DFT results

Formula & Symmetry & Functional & Result \\
\hline
Pt$_{2}$PdIn & I-4m2 & r²SCAN & mean Bader atomic volume of platinum 17.9 Å³; mean Bader atomic volume of palladium 15.4 Å³; mean Bader atomic volume of indium 13.6 Å³ \\
Cs$_{5}$NaAs$_{2}$ & P6$_{3}$/mmc & r2SCAN+rVV10 & mean Bader atomic volume of cesium 45.0 Å³; mean Bader atomic volume of sodium 13.9 Å³; mean Bader atomic volume of arsenic 61.5 Å³ \\